First-principles data

Q: What does PBEsol on r2SCAN geometries give for Rh incorporated on the Si sublattice in tantalum disilicide (P6222, No. 180) (rich limits from the elemental reference phases or the onset of spontaneous vacancy formation, neglecting secondary compound phases) (remark: not checked against measurements)?
A: The solution energy (Ta-rich, Rh from bulk Rh) is -0.06 eV and the solution energy (Si-rich, Rh from bulk Rh) is 0.82 eV.

Task: estimate the DFT (r2SCAN) result for interstitial Cu at the Al core of the 60° perfect dislocation in aluminum arsenide (F-43m, No. 216) (Burgers vector 1/2⟨110⟩, line along ⟨110⟩, glide plane (111), core structure: glide set, with a 5/7 ring and a single period, one defect per 16.1 Å of line) (remark: this method missed its lab check in Si; includes the potential of a charged line, which depends on the cell).
Answer: binding energy to the dislocation (positive if they attract, Fermi level 0.4 eV above the valence band) 0.34 eV and binding energy to the dislocation (positive if they attract, Fermi level 1.21 eV above the valence band) 1.35 eV

Task: estimate the r2SCAN-D4/SMD//B3LYP-D4 result for the aqueous cleavage of the Ge-O bond of Ge(GeH3)3-OH (a cluster model of germanium) by OH⁻ (3 further explicit waters, etchant at 1 mol/L, associative path) (remark: this method missed its lab check; no saddle was found, so a constrained structure stands in for it).
Answer: Gibbs energy of the first transition state relative to the separated reactants (Ge-O forms, 25 °C) 36.2 kJ/mol

Task: estimate the r2SCAN+rVV10//rev-vdW-DF2 result for HCOOH* → CHOH* + O* on Mo(110) already carrying 1.7 × 10¹⁴ (CH3)3CN/cm² (cell cross-section 1.75 nm^2) (remark: the same calculation in rev-vdW-DF2 missed its lab check on clean surfaces' barriers; any barrier to entering the layer is left out).
Answer: energy of the transition state relative to the gas-phase reactant -1.56 eV